Relaxed structures from a DFT study of interstitial Co at the perfect 60° dislocation in Si (Fd-3m)

They can include metastable forms and reference structures, such as a clean host or a free molecule. Learned potentials proposed many of the starting structures, and made any amorphous part.

The defect in the dipole's cell (CoSi576, charge +1, net moment 2 μB), relaxed in r2SCAN:
577
Lattice="18.2425 -18.9558 -1.0481 21.6862 18.9558 0.6063 0 0 15.3992" pbc="T T T"
Si 23.822 -0.405 -0.18
Si 25.96 0.441 -0.188
Si 17.628 -2.762 -0.061
Si 19.82 -16.201 0.006
Si 22.106 -15.402 0.02
Si 20.048 -6.723 0.05
Si 22.26 -5.927 0.049
Si 15.478 -3.597 0.006
Si 22.105 -3.562 -0.033
Si 24.314 -2.742 -0.013
Si 15.481 -15.433 0.063
Si 15.637 -13.081 0.13
Si 22.272 -13.034 0.069
Si 24.546 -12.271 0.111
Si 17.842 -12.25 0.085
Si 17.89 -9.891 0.104
Si 24.593 -9.876 0.108
Si 20.101 -9.086 0.081
Si 13.5 -6.831 0.143
Si 26.843 -6.65 0.122
Si 15.642 -5.949 0.086
Si 29.096 -3.304 0.142
Si 11.299 -3.178 0.141
Si 13.542 -9.149 0.172
Si 26.849 -9.076 0.167
Si 29.095 -5.76 0.187
Si 11.342 -9.878 0.338
Si 31.537 -2.635 0.349
Si 10.892 -0.93 0.33
Si 32.233 -0.327 0.443
Si 9.128 -6.14 0.479
Si 38.792 -0.426 0.509
Si 34.506 0.397 0.512
Si 6.913 -6.779 0.601
Si 9.144 -3.854 0.586
Si 34.948 2.732 0.725
Si 4.989 -2.745 0.753
Si 30.819 3.848 0.881
Si 33.026 6.773 0.877
Si 5.433 -0.41 0.966
Si 7.709 0.31 1.037
Si 1.143 0.412 0.971
Si 30.809 6.132 0.998
Si 8.399 2.62 1.132
Si 28.597 9.871 1.135
Si 29.054 0.896 1.155
Si 28.668 3.148 1.287
Si 10.842 3.289 1.341
Si 10.84 5.743 1.296
Si 26.423 6.825 1.33
Si 13.086 9.059 1.315
Si 26.398 9.143 1.305
Si 24.3 13.071 1.345
Si 17.676 5.912 1.434
Si 24.288 5.943 1.385
Si 13.093 6.633 1.36
Si 19.887 6.711 1.43
Si 19.835 9.074 1.4
Si 15.342 9.861 1.373
Si 22.045 9.878 1.374
Si 22.095 12.238 1.393
Si 15.39 12.256 1.371
Si 17.663 13.02 1.411
Si 24.456 15.422 1.415
Si 15.62 2.723 1.495
Si 22.317 2.747 1.545
Si 17.827 3.546 1.513
Si 24.464 3.597 1.479
Si 17.83 15.388 1.46
Si 20.116 16.187 1.473
Si 13.975 -0.459 1.674
Si 20.54 -0.414 1.729
Si 16.113 0.387 1.663
Si 22.718 0.404 1.736
Si 27.184 -0.297 1.759
Si 18.756 -15.399 1.943
Si 18.757 -3.568 1.88
Si 25.544 -3.501 1.944
Si 14.376 -2.809 1.926
Si 20.941 -2.761 1.87
Si 16.52 -16.238 1.966
Si 18.928 -13.039 2
Si 21.167 -12.238 1.995
Si 21.219 -9.87 2.005
Si 16.796 -9.097 2.035
Si 23.457 -9.081 2.023
Si 16.738 -6.743 2.011
Si 23.42 -6.701 1.986
Si 18.923 -5.928 1.967
Si 25.654 -5.886 2.024
Si 12.363 -3.907 2.045
Si 27.785 -2.612 2.003
Si 14.579 -12.26 2.064
Si 14.612 -9.924 2.093
Si 27.973 -9.923 2.111
Si 30.229 -6.622 2.136
Si 12.435 -6.19 2.121
Si 32.518 -5.882 2.243
Si 10.237 -9.163 2.301
Si 32.639 -3.495 2.281
Si 34.986 -2.763 2.345
Si 31.176 0.71 2.265
Si 10.228 -6.862 2.364
Si 35.498 -0.432 2.435
Si 5.865 -5.959 2.549
Si 8.125 -2.949 2.545
Si 37.768 0.38 2.453
Si 5.938 -3.633 2.646
Si 33.958 3.616 2.668
Si 10.846 -0.897 2.775
Si 31.753 2.936 2.755
Si 34.06 5.945 2.769
Si 2.188 -0.397 2.896
Si 4.476 0.406 2.935
Si 8.568 -0.668 2.958
Si 4.951 2.743 2.993
Si 29.719 6.826 2.98
Si 29.695 9.131 3.03
Si 7.298 3.465 3.059
Si 7.419 5.856 3.092
Si 27.544 6.058 3.232
Si 9.708 6.597 3.197
Si 11.962 9.9 3.221
Si 25.303 9.945 3.217
Si 12.149 2.624 3.322
Si 27.684 3.689 3.316
Si 14.285 5.876 3.306
Si 16.519 6.691 3.345
Si 23.193 6.73 3.308
Si 16.481 9.071 3.308
Si 23.134 9.085 3.294
Si 18.719 9.86 3.324
Si 18.772 12.228 3.333
Si 25.343 12.271 3.257
Si 21.012 13.029 3.329
Si 25.56 2.786 3.427
Si 14.395 3.493 3.384
Si 21.163 3.563 3.434
Si 21.006 5.921 3.364
Si 21.188 15.389 3.387
Si 23.431 16.221 3.369
Si 12.69 0.305 3.502
Si 18.984 2.745 3.46
Si 17.22 -0.425 3.631
Si 19.384 0.399 3.623
Si 23.932 -0.389 3.683
Si 26.108 0.478 3.7
Si 22.111 -3.553 3.816
Si 17.635 -2.767 3.795
Si 24.328 -2.74 3.839
Si 19.82 -16.197 3.857
Si 15.466 -15.431 3.898
Si 22.103 -15.395 3.869
Si 22.27 -13.029 3.918
Si 17.84 -12.251 3.933
Si 20.102 -9.084 3.929
Si 20.051 -6.719 3.896
Si 15.641 -5.956 3.941
Si 22.265 -5.921 3.897
Si 15.488 -3.602 3.851
Si 11.222 -2.997 3.855
Si 15.63 -13.077 3.97
Si 24.544 -12.267 3.958
Si 17.889 -9.89 3.953
Si 24.592 -9.875 3.956
Si 26.848 -9.077 4.016
Si 13.513 -6.87 4.048
Si 26.839 -6.652 3.971
Si 29.089 -5.766 4.032
Si 29.083 -3.316 3.982
Si 13.546 -9.18 4.051
Si 11.339 -9.9 4.194
Si 31.503 -2.642 4.188
Si 32.054 -0.306 4.208
Si 9.139 -6.093 4.317
Si 34.4 0.409 4.324
Si 6.924 -6.747 4.443
Si 9.136 -3.795 4.41
Si 38.804 -0.432 4.364
Si 5.014 -2.746 4.62
Si 34.924 2.733 4.557
Si 33.026 6.748 4.731
Si 1.132 0.418 4.815
Si 30.797 3.798 4.757
Si 5.534 -0.421 4.857
Si 30.813 6.091 4.859
Si 7.879 0.29 4.975
Si 8.432 2.626 4.993
Si 28.612 9.9 4.981
Si 26.417 6.914 5.121
Si 26.396 9.219 5.13
Si 10.856 3.297 5.2
Co 26.541 4.494 5.22
Si 10.847 5.747 5.15
Si 24.287 5.949 5.237
Si 13.097 6.635 5.211
Si 13.088 9.06 5.166
Si 15.343 9.859 5.225
Si 22.045 9.878 5.227
Si 22.096 12.239 5.246
Si 15.392 12.252 5.223
Si 24.305 13.067 5.209
Si 15.609 2.724 5.343
Si 28.72 2.981 5.327
Si 24.387 3.55 5.34
Si 17.671 5.908 5.284
Si 19.884 6.709 5.284
Si 19.833 9.073 5.252
Si 17.665 13.015 5.261
Si 17.834 15.38 5.31
Si 24.471 15.421 5.279
Si 20.116 16.183 5.321
Si 22.245 2.734 5.384
Si 17.824 3.54 5.366
Si 13.843 -0.503 5.497
Si 16.009 0.376 5.498
Si 20.547 -0.417 5.559
Si 22.716 0.4 5.553
Si 18.76 -3.572 5.734
Si 20.944 -2.763 5.72
Si 27.251 -0.336 5.686
Si 16.504 -16.234 5.808
Si 18.748 -15.402 5.792
Si 18.923 -13.042 5.85
Si 21.164 -12.241 5.846
Si 23.416 -6.706 5.837
Si 18.931 -5.93 5.818
Si 12.291 -3.738 5.809
Si 25.541 -3.51 5.799
Si 14.379 -2.812 5.763
Si 14.595 -12.274 5.92
Si 21.216 -9.873 5.856
Si 16.801 -9.095 5.885
Si 23.455 -9.086 5.873
Si 16.747 -6.74 5.861
Si 12.387 -6.063 5.937
Si 25.651 -5.893 5.876
Si 27.792 -2.652 5.864
Si 14.629 -9.949 5.953
Si 27.974 -9.918 5.961
Si 30.229 -6.615 5.985
Si 10.242 -9.144 6.143
Si 32.517 -5.872 6.088
Si 32.638 -3.481 6.121
Si 10.22 -6.841 6.204
Si 34.985 -2.758 6.186
Si 35.46 -0.421 6.244
Si 31.358 0.663 6.219
Si 37.749 0.384 6.283
Si 5.882 -5.955 6.407
Si 8.186 -2.949 6.419
Si 29.076 0.883 6.424
Si 5.982 -3.624 6.511
Si 33.997 3.625 6.526
Si 31.807 2.943 6.622
Si 34.073 5.951 6.628
Si 2.167 -0.393 6.726
Si 4.437 0.418 6.745
Si 4.95 2.748 6.834
Si 29.716 6.85 6.804
Si 8.769 -0.725 6.915
Si 7.298 3.48 6.899
Si 7.417 5.866 6.937
Si 29.701 9.151 6.876
Si 9.707 6.604 7.046
Si 27.508 6.179 7.054
Si 23.14 9.084 7.143
Si 11.962 9.905 7.07
Si 25.319 9.921 7.096
Si 25.361 12.258 7.115
Si 12.151 2.592 7.181
Si 14.391 3.483 7.238
Si 27.617 3.874 7.216
Si 14.281 5.868 7.158
Si 21.013 5.917 7.212
Si 16.515 6.686 7.196
Si 23.201 6.729 7.179
Si 16.478 9.066 7.158
Si 18.715 9.857 7.176
Si 18.769 12.224 7.185
Si 21.007 13.026 7.179
Si 21.18 15.386 7.235
Si 23.416 16.225 7.212
Si 18.987 2.744 7.315
Si 25.554 2.782 7.257
Si 21.168 3.558 7.313
Si 17.219 -0.421 7.446
Si 12.753 0.279 7.426
Si 23.82 -0.401 7.525
Si 19.396 0.398 7.456
Si 25.965 0.429 7.507
Si 17.627 -2.762 7.639
Si 19.82 -16.201 7.706
Si 22.106 -15.402 7.719
Si 20.049 -6.722 7.75
Si 22.261 -5.925 7.749
Si 15.477 -3.597 7.706
Si 22.106 -3.559 7.667
Si 24.317 -2.74 7.689
Si 15.477 -15.432 7.76
Si 15.635 -13.081 7.831
Si 22.272 -13.034 7.769
Si 24.546 -12.271 7.81
Si 17.841 -12.25 7.785
Si 17.889 -9.89 7.804
Si 24.593 -9.876 7.808
Si 20.101 -9.085 7.78
Si 13.5 -6.831 7.843
Si 26.842 -6.65 7.822
Si 15.642 -5.95 7.785
Si 29.099 -3.309 7.844
Si 11.299 -3.178 7.841
Si 13.541 -9.149 7.872
Si 26.849 -9.077 7.867
Si 29.096 -5.763 7.887
Si 11.342 -9.878 8.04
Si 31.536 -2.635 8.047
Si 10.892 -0.93 8.03
Si 32.223 -0.324 8.137
Si 9.128 -6.141 8.179
Si 38.792 -0.426 8.208
Si 34.5 0.398 8.209
Si 6.913 -6.78 8.301
Si 9.143 -3.855 8.285
Si 34.943 2.733 8.421
Si 4.989 -2.745 8.453
Si 30.807 3.85 8.588
Si 33.024 6.773 8.575
Si 5.434 -0.41 8.666
Si 7.709 0.31 8.737
Si 1.143 0.412 8.67
Si 30.807 6.135 8.699
Si 8.399 2.62 8.832
Si 28.598 9.869 8.839
Si 29.048 0.895 8.867
Si 10.842 3.289 9.042
Si 10.841 5.743 8.995
Si 26.425 6.813 9.034
Si 13.086 9.059 9.014
Si 26.401 9.135 9.005
Si 24.299 13.072 9.049
Si 28.677 3.142 9.104
Si 17.676 5.911 9.132
Si 24.287 5.937 9.104
Si 13.093 6.633 9.059
Si 19.887 6.71 9.131
Si 19.834 9.073 9.099
Si 15.342 9.861 9.073
Si 22.045 9.877 9.075
Si 22.095 12.237 9.092
Si 15.389 12.255 9.07
Si 17.663 13.019 9.11
Si 24.456 15.422 9.116
Si 15.62 2.724 9.196
Si 22.31 2.744 9.244
Si 17.826 3.546 9.218
Si 24.457 3.59 9.179
Si 17.83 15.388 9.159
Si 20.115 16.187 9.172
Si 13.975 -0.458 9.374
Si 20.537 -0.415 9.429
Si 16.114 0.387 9.364
Si 22.713 0.403 9.441
Si 27.179 -0.302 9.465
Si 18.754 -15.399 9.641
Si 18.756 -3.569 9.58
Si 25.543 -3.502 9.646
Si 14.377 -2.808 9.626
Si 20.94 -2.762 9.57
Si 16.518 -16.238 9.663
Si 18.927 -13.039 9.699
Si 21.166 -12.238 9.695
Si 21.218 -9.871 9.705
Si 16.796 -9.097 9.734
Si 23.456 -9.082 9.722
Si 16.738 -6.744 9.71
Si 23.419 -6.702 9.686
Si 18.922 -5.929 9.667
Si 25.654 -5.887 9.724
Si 12.364 -3.906 9.745
Si 27.785 -2.615 9.703
Si 14.575 -12.261 9.763
Si 14.612 -9.924 9.793
Si 27.973 -9.923 9.811
Si 30.229 -6.622 9.837
Si 12.436 -6.188 9.821
Si 32.518 -5.881 9.942
Si 10.238 -9.159 10.003
Si 32.638 -3.494 9.98
Si 34.985 -2.763 10.044
Si 31.177 0.709 9.968
Si 10.23 -6.859 10.065
Si 35.496 -0.432 10.131
Si 5.864 -5.961 10.249
Si 8.125 -2.95 10.245
Si 37.767 0.38 10.15
Si 5.938 -3.635 10.346
Si 33.959 3.616 10.366
Si 10.846 -0.897 10.475
Si 31.755 2.937 10.458
Si 34.054 5.946 10.471
Si 2.187 -0.397 10.595
Si 4.476 0.406 10.634
Si 8.567 -0.668 10.657
Si 4.951 2.743 10.692
Si 29.715 6.834 10.675
Si 29.699 9.137 10.735
Si 7.298 3.465 10.759
Si 7.419 5.856 10.792
Si 27.55 6.055 10.94
Si 9.708 6.597 10.897
Si 11.962 9.9 10.921
Si 25.308 9.935 10.924
Si 12.149 2.624 11.022
Si 14.285 5.876 11.005
Si 16.52 6.691 11.044
Si 23.184 6.731 11.025
Si 16.481 9.071 11.008
Si 23.135 9.085 10.993
Si 18.719 9.859 11.024
Si 18.772 12.227 11.033
Si 25.345 12.262 10.955
Si 21.012 13.028 11.028
Si 25.557 2.792 11.12
Si 14.396 3.493 11.085
Si 21.174 3.558 11.148
Si 27.636 3.732 11.097
Si 21.003 5.916 11.064
Si 21.188 15.389 11.086
Si 23.431 16.221 11.069
Si 12.69 0.305 11.202
Si 18.992 2.746 11.162
Si 17.221 -0.425 11.331
Si 19.384 0.399 11.325
Si 23.923 -0.395 11.387
Si 26.089 0.484 11.39
Si 22.108 -3.557 11.516
Si 17.635 -2.767 11.495
Si 24.324 -2.743 11.54
Si 19.818 -16.197 11.556
Si 15.467 -15.432 11.596
Si 22.102 -15.395 11.568
Si 22.27 -13.029 11.618
Si 17.839 -12.251 11.632
Si 20.101 -9.086 11.628
Si 20.049 -6.721 11.596
Si 15.641 -5.956 11.64
Si 22.263 -5.924 11.597
Si 15.488 -3.602 11.551
Si 11.221 -2.997 11.555
Si 15.628 -13.077 11.669
Si 24.544 -12.267 11.657
Si 17.888 -9.891 11.652
Si 24.592 -9.875 11.656
Si 26.848 -9.077 11.716
Si 13.513 -6.871 11.747
Si 26.839 -6.652 11.671
Si 29.089 -5.765 11.732
Si 29.081 -3.314 11.684
Si 13.545 -9.181 11.751
Si 11.339 -9.902 11.895
Si 31.504 -2.643 11.887
Si 32.061 -0.309 11.909
Si 9.137 -6.094 12.017
Si 34.405 0.408 12.022
Si 6.923 -6.752 12.143
Si 9.136 -3.796 12.11
Si 38.803 -0.432 12.062
Si 5.014 -2.747 12.319
Si 34.927 2.733 12.256
Si 33.015 6.745 12.433
Si 1.131 0.418 12.514
Si 30.803 3.787 12.465
Si 5.534 -0.422 12.556
Si 30.801 6.086 12.56
Si 7.879 0.289 12.674
Si 8.431 2.625 12.692
Si 28.6 9.895 12.682
Si 10.847 5.747 12.85
Si 26.421 6.865 12.829
Si 26.394 9.174 12.826
Si 10.856 3.297 12.9
Si 24.296 5.943 12.939
Si 13.098 6.635 12.911
Si 13.088 9.06 12.866
Si 15.343 9.86 12.924
Si 22.046 9.88 12.925
Si 22.096 12.24 12.944
Si 15.392 12.252 12.922
Si 24.307 13.064 12.906
Si 15.613 2.724 13.043
Si 28.724 2.982 13.033
Si 24.444 3.588 13.032
Si 17.671 5.907 12.984
Si 19.882 6.707 12.984
Si 19.835 9.072 12.951
Si 17.665 13.015 12.961
Si 17.833 15.381 13.009
Si 24.472 15.419 12.978
Si 20.115 16.183 13.02
Si 22.299 2.75 13.086
Si 17.829 3.54 13.067
Si 13.844 -0.503 13.197
Si 16.01 0.376 13.199
Si 20.549 -0.417 13.259
Si 22.712 0.408 13.253
Si 18.76 -3.573 13.433
Si 20.943 -2.763 13.42
Si 27.247 -0.323 13.383
Si 16.504 -16.234 13.508
Si 18.748 -15.402 13.491
Si 18.923 -13.042 13.549
Si 21.164 -12.241 13.546
Si 23.415 -6.707 13.536
Si 18.93 -5.931 13.518
Si 12.292 -3.737 13.508
Si 25.54 -3.511 13.498
Si 14.38 -2.811 13.463
Si 14.594 -12.274 13.62
Si 21.216 -9.873 13.555
Si 16.802 -9.095 13.585
Si 23.455 -9.086 13.572
Si 16.746 -6.741 13.561
Si 12.388 -6.062 13.636
Si 25.65 -5.893 13.576
Si 27.787 -2.642 13.561
Si 14.63 -9.949 13.652
Si 27.974 -9.918 13.66
Si 30.229 -6.614 13.685
Si 10.242 -9.142 13.842
Si 32.517 -5.872 13.788
Si 32.639 -3.481 13.821
Si 10.222 -6.839 13.903
Si 34.985 -2.757 13.886
Si 35.462 -0.421 13.944
Si 31.373 0.654 13.923
Si 37.75 0.384 13.982
Si 5.881 -5.955 14.105
Si 8.186 -2.949 14.119
Si 29.094 0.878 14.107
Si 5.982 -3.625 14.21
Si 34.008 3.625 14.228
Si 31.824 2.935 14.32
Si 34.073 5.951 14.327
Si 2.166 -0.394 14.425
Si 4.436 0.417 14.444
Si 4.949 2.748 14.533
Si 29.708 6.854 14.512
Si 8.769 -0.725 14.615
Si 7.298 3.48 14.599
Si 7.417 5.866 14.637
Si 29.702 9.154 14.573
Si 9.707 6.604 14.745
Si 27.561 3.902 14.82
Si 27.503 6.183 14.757
Si 23.14 9.089 14.842
Si 11.962 9.906 14.77
Si 25.323 9.915 14.783
Si 25.362 12.252 14.813
Si 12.151 2.592 14.88
Si 14.392 3.483 14.937
Si 14.282 5.868 14.858
Si 21.011 5.915 14.912
Si 16.516 6.687 14.896
Si 23.192 6.736 14.861
Si 16.479 9.067 14.858
Si 18.716 9.857 14.874
Si 18.769 12.225 14.884
Si 21.008 13.026 14.878
Si 21.18 15.386 14.935
Si 23.417 16.225 14.91
Si 18.998 2.746 15.014
Si 25.559 2.79 14.959
Si 21.183 3.555 15.002
Si 17.221 -0.42 15.147
Si 12.753 0.279 15.125
Si 19.398 0.399 15.155
